Simulation summary

r2SCAN run on HgMg2Zn2STe4 (space group P1), on the lattice of HgZn2Cd2STe4 finished: mean NN distance = 2.586 Å, average distance from the Mg site to its 4 nearest neighbors = 2.716 Å
r2SCAN run on Ca2SnSiP4 (space group I-4) finished: formation enthalpy = -0.7 eV atom⁻¹